Calculated properties

* Al$_6$LaPt (space group No. 123): r2SCAN meta-GGA R at λ = 450 nm 55 %, R at λ = 550 nm 56 %, R at λ = 633 nm 55 %, R at λ = 650 nm 55 %
* Cl$_9$Rb$_3$TlV$_2$ (space group No. 12): r2SCAN+U+rVV10 magnetization M 0.00 μB per atom